compound  space group  case  experiment  method  remark  formation energy [eV per atom]
MoVSe4  Pmma  -  -  HSE06+D3(BJ)  -  -0.73
Cu2NiAlTe4  I-42m  -  -  BEEF-vdW  -  -0.17
Sn4SeS4  I4/m  -  -  HSE06 hybrid DFT  doubtful: it includes the strain energy of another functional's geometry  -0.30
NaNdSe2  R-3m  -  -  r2SCAN meta-GGA  doubtful: the cell isn't fully relaxed  -1.98
Y4Co2NiGa  Pmm2  -  -  PET-OMat-S (machine-learned potential)  -  -0.35
V10MnCuSi4  I-42m  -  -  PET-OMat-S (machine-learned potential)  -  -0.40
ordered W0.2Mo0.8S0.8Se1.2  Cm  2D slab, 1 layer thick  -  r2SCAN meta-GGA  doubtful: it includes the strain energy of another functional's geometry  -0.81
Y4GaAu3  Cm  -  -  PET-OMAD-S (machine-learned potential)  -  -0.83
Ti3Pt2NiSi3  Imm2  -  -  SevenNet-l3i5+D3(BJ) (machine-learned potential)  -  -0.93
zinc(II) selenide  P4_2/mnm  -  ZnSe (zincblende, F-43m): formation enthalpy -163.2 kJ/mol, or -0.8457 eV/atom (300 K)  vdW-DF-cx  -  -0.56
WRu5Si4  P4/mmm  -  -  WC  -  -0.54
CdHgZn2Te4  Pm  -  -  r2SCAN meta-GGA  -  -0.46
TeSeO4  Ima2  -  -  MS2  doubtful: it includes the strain energy of another functional's geometry  -1.00
CsRbInBr5  Pmmm  -  -  DFT (PBEsol)  -  -1.47
ordered W0.5Mo0.5O3  Pm  -  -  r2SCAN+rVV10  -  -2.19
InAl5N3As3  Cm  -  -  r2SCAN meta-GGA  -  -0.59